{"formula": "Mg2Ge3O8", "sg": "P4_332", "xc": "r²SCAN", "formation energy [eV/atom]": -2.18}
{"formula": "Y5Ni2Sb", "sg": "I4/mcm", "xc": "r²SCAN", "formation energy [eV/atom]": -0.55}
{"formula": "ScTi2TaN4", "sg": "I4/mmm", "xc": "r²SCAN", "formation energy [eV/atom]": -1.80}
{"formula": "LaCu3Fe4O12", "sg": "Im-3", "xc": "r2SCAN+U", "formation energy [eV/atom]": -1.62}
{"formula": "Ce2HfO5", "sg": "Pnma", "xc": "r²SCAN", "formation energy [eV/atom]": -3.73}
{"formula": "TmCuO2", "sg": "P6_3/mmc", "xc": "r²SCAN", "formation energy [eV/atom]": -2.68}
{"formula": "NiCo2AsTe2", "sg": "P6_3/mmc", "case": "no spin", "xc": "r²SCAN", "formation energy [eV/atom]": -0.04}
{"formula": "Bi7As9O24", "sg": "P1", "xc": "r2SCANh", "formation energy [eV/atom]": -1.26}
{"formula": "CuRu2S2Cl", "sg": "I4/mmm", "xc": "r²SCAN", "formation energy [eV/atom]": -0.46}
{"formula": "Lu4Si6P3N17", "sg": "Cm", "xc": "r²SCAN", "formation energy [eV/atom]": -1.31}
{"formula": "CsCl-type ScAl", "xc": "r²SCAN", "formation energy [eV/atom]": -0.47}
{"formula": "ZrF2", "sg": "P6_3/mmc", "xc": "HSE06+D3", "formation energy [eV/atom]": -2.96}
{"formula": "La6TaN8", "sg": "Fm-3m", "xc": "r²SCAN", "formation energy [eV/atom]": -1.37}
{"formula": "Mg2GeSiN4", "sg": "Pmn21", "xc": "r²SCAN", "formation energy [eV/atom]": -1.00}
{"formula": "Hf7Nb2N9", "sg": "Fm-3m", "xc": "r²SCAN", "formation energy [eV/atom]": -1.76}
{"formula": "MgNi2O4", "sg": "Imma", "xc": "r2SCANh", "formation energy [eV/atom]": -1.73}
{"formula": "Mg2RhAl", "sg": "P6_3/mmc", "xc": "r²SCAN", "formation energy [eV/atom]": -0.51}
{"formula": "Rb16PbTi15O40", "sg": "Cm", "xc": "r2SCAN+U", "formation energy [eV/atom]": -2.78}
{"formula": "Bi6CuZr6S19Cl5", "sg": "P2_1/m", "xc": "r2SCAN+rVV10", "formation energy [eV/atom]": -1.21}
{"formula": "Ag7(SeO4)4", "sg": "C2", "xc": "r²SCAN", "formation energy [eV/atom]": -0.52}
{"formula": "MgPtGa", "sg": "F-43m", "xc": "r²SCAN", "formation energy [eV/atom]": -0.69}
{"formula": "Mg2SiO4", "sg": "Cmc2_1", "experiment": "Mg2SiO4 (Pnma): formation enthalpy -2174 kJ/mol (298 K)", "xc": "r²SCAN", "formation energy [eV/atom]": -2.87}
{"formula": "Mg16TcAs7N24", "sg": "Pm", "xc": "r2SCANh", "formation energy [eV/atom]": -0.65}
{"formula": "Os2As3Se", "sg": "C2/m", "xc": "r2SCAN+rVV10", "formation energy [eV/atom]": -0.27}